When a 2D sheet of Mn2NiO8 is calculated with GAM, the ionization potential is 7.9 eV. We ran HSE06+D3(BJ) on a 2D sheet of SbSeCl (P21/m, monoclinic) (3 ML) and found that its ionization potential is 6.4 eV. When a sheet of Hf3Zr2S5Se5 (Cm) (1 layer) is calculated with HSE06+D3(BJ), the ionization potential is 6.4 eV. We ran DFT-PBEsol on the (100) surface of CdZn2STe2 (I-4m2) (8.4 Å film) and found that its ionization potential is 5.1 eV. When the (010) Na2HgF4 surface (C2/m, monoclinic) (5.1 Å thin film) is calculated with DFT-PBEsol, the ionization potential is 5.6 eV. We ran TM on the (010) InGaS2Se surface (Cm, monoclinic) (7.6 Å thin film) and found that its ionization potential is 6.3 eV. We ran DFT (r2SCAN) on the (101) silver tantalate surface (P4/mbm, tetragonal) (9.6 Å thin film) and found that its ionization potential is 6.6 eV. When the (101) hafnium germanate surface (I41/a, tetragonal) (4.4 Å thin film) is calculated with DFT-PBEsol, the ionization potential is 7.1 eV. When the (010) Ga2GeO5 surface (Cmcm, orthorhombic) (9.8 Å thin film) is calculated with HISS, the ionization potential is 9.8 eV. When the (11-20) surface of Ga2AlBAs4 (R3m) (5.8 Å film) is calculated with DFT (LDA), the ionization potential is 4.8 eV. When the (101) Rb4SSe surface (P4/mmm, tetragonal) (4.5 Å thin film) is calculated with HISS, the ionization potential is 3.5 eV. We ran HSE06+D3 on a 2D sheet of InGa3TeSe3 (Cm, monoclinic) (layer count 1) (remark: doubtful) and found that its ionization potential is 5.8 eV. When the (001) RhAsS surface (P213, cubic) (14.4 Å thin film) is calculated with MVS, the ionization potential is 5.3 eV. We ran hybrid DFT (HSE06) on the (100) Cs2AgCuBr6 surface (I4/mmm, tetragonal) (11.1 Å thin film) and found that its ionization potential is 6.8 eV. We ran DFT (LDA) on the (010) surface of LuYO4 (Cm) (9.1 Å film) and found that its ionization potential is 4.3 eV. When the (100) TlPbBr3 surface (Cmcm, orthorhombic) (8.7 Å thin film) is calculated with DFT-PBEsol, the ionization potential is 6.1 eV. When the (11-20) surface of Sr2Ag2PBi (P3m1) (9.3 Å film) is calculated with HISS, the ionization potential is 4.2 eV. When a Bi dopant on a Re site in a sheet of ReOF2 (sublattice concentration 1/8) is calculated with r2SCAN+rVV10 (remark: doubtful), the ionization potential is 7.0 eV. We ran SCAN+rVV10 on a 2D sheet of TlHCl2 (P21/m, monoclinic) (2 ML) and found that its ionization potential is 7.1 eV. We ran DFT-PBEsol on the (010) surface of Ag2SiTe3 (Cmc21) (11.4 Å film) and found that its ionization potential is 5.0 eV. When the (010) In2HfSiO7 surface (Cm, monoclinic) (4.4 Å thin film) is calculated with mBEEF, the ionization potential is 6.6 eV. We ran DFT (LDA) on the (110) pyrite-type ruthenium disulfide surface (7.9 Å thin film) and found that its ionization potential is 5.0 eV. When the (010) FrAgS surface (Cmcm, orthorhombic) (13.7 Å thin film) is calculated with r2SCAN+SOC, the ionization potential is 3.6 eV. When the (010) surface of YHOS (P21/m) (3.9 Å film) is calculated with HISS, the ionization potential is 6.1 eV. When the (110) surface of Mg2NF (I41/amd) (4.4 Å film) is calculated with DFT (r2SCAN), the ionization potential is 4.4 eV. When a 2D sheet of W2SeTe3 (Cm, monoclinic) (4 ML) is calculated with hybrid DFT (HSE06) (remark: doubtful), the ionization potential is 4.2 eV. We ran HISS on the (101) surface of ScCuOS (P4/nmm) (6.6 Å film) and found that its ionization potential is 5.2 eV. We ran HISS+SOC on the (010) Ga4AlP4Sb surface (Cm, monoclinic) (5.9 Å thin film) and found that its ionization potential is 5.9 eV. When a 2D sheet of Al2Si2P3Br3 (P31m, trigonal) (4 ML) is calculated with DFT (LDA) (remark: doubtful), the ionization potential is 6.3 eV. We ran DFT (r2SCAN) on the (11-20) InAlTe2 surface (R3m, rhombohedral) (4.1 Å thin film) and found that its ionization potential is 5.5 eV. When the (010) surface of Ag2CdGeSe3Te (Cm) (16.8 Å film) is calculated with HISS, the ionization potential is 6.4 eV. We ran MS1 on the (010) KTlCdSnTe4 surface (I222, orthorhombic) (12.6 Å thin film) and found that its ionization potential is 5.7 eV.